First-principles data

XeC2O4F2 in C2/m by rVV10 => calculated band gap Eg 3.1 eV